First-principles data

crystal, space group, method, DOS within ~0.4 eV of EF [states/eV per atom]
trigonal C2 Ge2 Ti1 V3, P3m1, DFT (LDA), 0.612
monoclinic Mo4 N8 Ru1 Ti3, Cm, SCAN+rVV10, 0.335